According to PET-MAD-S 1.6 (machine-learned potential), Se (elemental selenium) [Pmma, #51] (remark: doubtful: it relaxed to a cell whose proportions differ from the given one's by over 8%) has a bulk modulus B_0 of 23 GPa. Experiment gives Se (phase not stated) a bulk modulus of 9.1 GPa (298 K, isothermal). At the PET-OMat-S (machine-learned potential) level, Ta₄CN [P312, #149] shows a bulk modulus B_0 of 276 GPa. According to PET-OMat-S (machine-learned potential), CrZrCN [P4/mmm, #123] (remark: not the ground state) has a bulk modulus B_0 of 212 GPa. According to SevenNet-l3i5+D3(BJ) (machine-learned potential), GdScF₆ (gadolinium scandium fluoride) [P3̄m1, #164] has a bulk modulus B_0 of 94 GPa.